compound	case	method	remark	dilatation normal to the domain wall [pm]
180° polarization domain wall on (31-40) in wurtzite-structure AlN	an IDB* with a kink every 3½ cells, whose step moves those kinks, at +1% biaxial strain across the polar axis	r²SCAN+rVV10	this method missed its lab check	4
180° polarization domain wall on (21-30) in wurtzite-structure SiC	an IDB* with a kink every 2½ cells, whose step moves those kinks	r²SCAN+rVV10	this method missed its lab check	3
180° polarization domain wall on (31-40) in wurtzite-structure BeO	an IDB* with a kink every 3½ cells, whose step moves those kinks, at +4% biaxial strain across the polar axis	r²SCAN+rVV10	this method missed its lab check	3
180° polarization domain wall on (21-30) in wurtzite-structure CdS	an IDB* with a kink every 2½ cells, whose step moves those kinks	r²SCAN+rVV10	this method missed its lab check	12